{"formula": "CoPdAs", "sg": "F-43m", "xc": "TASK", "density of states N(E) averaged over approximately E_F ± 0.2 eV [states/eV per atom]": 0.788, "average Fermi velocity [10⁵ m/s]": 3.352}
{"formula": "Ti2Ni7", "sg": "Fmmm", "xc": "DFT-PBEsol", "enthalpy of formation [eV/atom]": -0.35}
{"formula": "In4N2PSb", "sg": "Amm2", "xc": "PET-MAD-S 1.6 (machine-learned potential)", "remark": "without LO-TO splitting", "ω_max(Γ) [cm⁻¹]": 438}
{"formula": "Sr4Ca2SnGeSe8", "sg": "C2/m", "case": "+1.2% shear strain between [001] and [010]", "xc": "DFT-r2SCAN", "E_strain [meV/atom]": 0.622, "shear stress τ [GPa]": 0.587}
{"formula": "CdHg2SSe2", "sg": "Imm2", "xc": "LAK", "remark": "doubtful: it includes the strain energy of another functional's geometry", "enthalpy of formation [eV/atom]": -0.32}
{"formula": "Au2Ni2TeO6", "sg": "C2/m", "xc": "DFT-PBEsol", "remark": "not the ground state", "volumetric mass density [g/cm3]": 8.329, "average nearest-neighbor distance [Å]": 1.996, "a [Å]": 5.218, "b-axis lattice constant [Å]": 9.153, "length of lattice vector c [Å]": 6.334, "conventional-cell β [degrees]": 104.4}
{"formula": "Ni2AuSn4", "sg": "R-3m", "case": "at 2.5 GPa", "xc": "DFT-PBEsol", "mean atomic volume [Å³ per atom]": 19.0}
{"formula": "Pb2Sb2Te3S2", "sg": "Cm", "xc": "DFT-PBEsol", "mean atomic volume [Å³ per atom]": 31.2}
{"formula": "ZrSe2O6", "sg": "P-3m1", "xc": "r²SCAN+D3(BJ)", "CBM effective mass [m0]": 1.00}
{"formula": "Ti5Co3", "sg": "P4/mmm", "xc": "DFT (LDA)", "remark": "doubtful: it includes the strain energy of another functional's geometry", "enthalpy of formation [eV/atom]": -0.32}
{"formula": "Ge3Sb2Se2Te4", "sg": "R3m", "xc": "r²SCAN+rVV10", "enthalpy of formation [eV/atom]": -0.09}
{"formula": "CaSiP2O8", "sg": "C2/c", "case": "-3.6% uniaxial strain along [001]", "xc": "DFT-r2SCAN", "a [Å]": 15.37, "b-axis lattice constant [Å]": 5.013, "length of lattice vector c [Å]": 7.419, "volumetric mass density [g/cm3]": 3.318, "average nearest-neighbor distance [Å]": 1.611, "min. P–1NN distance [Å]": 1.501}